{"formula": "monoclinic AgAuSn₂", "sg": "P2₁/m, #11", "xc": "DFT (r2SCAN)", "reflectance (450 nm) [%]": 69, "reflectance (550 nm) [%]": 75, "reflectance (633 nm) [%]": 74, "reflectance (650 nm) [%]": 74}
{"formula": "tetragonal Ca₂Ni₄PtGe₃", "sg": "P-4m2, #115", "xc": "hybrid DFT (HSE06)", "computed band gap [eV]": 0.00}
{"formula": "triclinic PtScF₆", "sg": "P-1, #2", "xc": "DFT (r2SCAN)", "cohesive energy with spin-orbit coupling [eV/atom]": 4.56}
{"formula": "hexagonal Ag₃In", "sg": "P6₃/mmc, #194", "xc": "DFT (r2SCAN)", "electrons per atom (filled shells, Ag 4d)": 9.8, "band centre from the Fermi level (filled shells, Ag 4d) [eV]": -5.06, "electrons per atom (filled shells, In 5s)": 1.4, "band centre from the Fermi level (filled shells, In 5s) [eV]": -5.86, "electrons per atom (filled shells, In 5p)": 2.6, "band centre from the Fermi level (filled shells, In 5p) [eV]": -3.21}
{"formula": "rhombohedral K₃Bi₃ZrS₈", "sg": "R-3m, #166", "xc": "r²SCAN+rVV10", "formation energy [eV/atom]": -1.12}
{"formula": "triclinic SrZr(PO₄)₂", "sg": "P-1, #2", "xc": "r²SCAN shifted to the HSE06 gap", "refractive index at long wavelengths": 1.72, "electronic permittivity": 2.94, "refractive index at 589 nm": 1.73, "birefringence at long wavelengths": 0.032, "birefringence at 589 nm": 0.033, "Abbe number": 56}
{"formula": "cubic Ba₂FePdO₆", "sg": "Fm-3m, #225", "xc": "hybrid DFT (HSE06)", "computed band gap [eV]": 0.10}
{"formula": "monoclinic Na₂BiSnCl₈", "sg": "P2/m, #10", "xc": "r²SCAN+rVV10", "electron effective mass [m_e]": 6.60}
{"formula": "orthorhombic MnCo₂", "sg": "Cmmm, #65", "xc": "DFT (r2SCAN)", "electrons per atom (filled shells, Mn 3d)": 5.8, "band centre from the Fermi level (filled shells, Mn 3d) [eV]": -2.11, "electrons per atom (filled shells, Co 3d)": 7.8, "band centre from the Fermi level (filled shells, Co 3d) [eV]": -2.58}
{"formula": "monoclinic C₄H₁₄N₂O₆S₂Zn", "sg": "C2/c, #15", "xc": "r²SCAN+rVV10", "field gradient Vzz (N) [×10²¹ V/m²]": 2.54, "field gradient's asymmetry (N)": 0.19, "quadrupole coupling size (N) [MHz]": 1.25, "highest NQR line (N) [MHz]": 1.00, "field gradient Vzz (Zn) [×10²¹ V/m²]": -2.64, "field gradient's asymmetry (Zn)": 0.37}
{"formula": "Ba3MgPt2O9", "sg": "P63/mmc", "xc": "DFT (r2SCAN)", "mean Bader charge (Ba) [e]": 1.61, "mean Bader charge (Mg) [e]": 1.78, "mean Bader charge (Pt) [e]": 1.70, "mean Bader charge (O) [e]": -1.11}
{"formula": "monoclinic Sc₂Zr₃Ni₄", "sg": "P2₁/c, #14", "xc": "DFT (r2SCAN)", "nearest neighbours (Ni–Ni) [Å]": 2.32, "nearest neighbours (Zr–Ni) [Å]": 2.56, "nearest neighbours (Sc–Ni) [Å]": 2.69}
{"formula": "monoclinic BiCuIrO₆", "sg": "Pc, #7", "xc": "r²SCAN+U", "mean Bader basin volume (Bi) [Å³]": 13.6, "mean Bader basin volume (Cu) [Å³]": 8.8, "mean Bader basin volume (Ir) [Å³]": 11.2, "mean Bader basin volume (O) [Å³]": 12.0}
{"formula": "NaMg3Al6Si6O18(BO3)3(OH)4", "sg": "R3m", "xc": "DFT (r2SCAN)", "mean Bader charge (Na) [e]": 0.90, "mean Bader charge (Mg) [e]": 1.76, "mean Bader charge (Al) [e]": 2.61, "mean Bader charge (H) [e]": 0.58, "mean Bader charge (Si) [e]": 3.34, "mean Bader charge (B) [e]": 2.44}
{"formula": "triclinic C₁₃H₂₂SSi₂", "sg": "P-1, #2", "xc": "r²SCAN+rVV10", "elastic constant (C44) [GPa]": 7.3, "elastic constant (C55) [GPa]": 4.2, "elastic constant (C66) [GPa]": 2.9, "elastic constant (C14) [GPa]": -0.1, "elastic constant (C15) [GPa]": 0.9, "elastic constant (C16) [GPa]": -0.7}
{"formula": "tetragonal Y₄CoB₁₄", "sg": "P4/mnc, #128", "xc": "DFT (r2SCAN)", "mean interband ε2 from 800 to 2500 nm": 29}